Calculated properties

Crystal; System; Functional; Remark; Inward force on the departing fragment at 317.39 fs [eV/Å]; Inward force on the departing fragment at 498.89 fs [eV/Å]; Inward force on the departing fragment at 601.79 fs [eV/Å]
rearranged form of bare monoclinic HfO2(001), then modified (added HCl: 5.7 per nm²); recoil ejection of HfCl2 from the surface, collective outward surface-normal recoil of 10.75 eV on HfCl2 with its co-shared ligands, 5 Hf-O and 1 Cl-Hf substrate bonds, Hf 2.20 Å below the highest atom, 1.06 nm² cell, 0 K, one trajectory, ejecta = kicked atoms and ligands that came along, less those that separated; r²SCAN molecular dynamics; may be off, as the trajectory didn't conserve energy well; 1.06; -0.30; -0.12